Calculated properties

crystal	space group	system	method	result
β-Ge3N4	-	-	PBE+D3(BJ)	calculated minimum direct energy gap 2.166 eV
tetragonal ordered LiCl0.5Br0.5	P4/mmm	Pb_Li center (next to 2 Br and 4 Cl), 1/16 substitution	GGA-PBE	cell spin magnetic moment 0.999 μ_B; maximum local spin moment 0.314 μ_B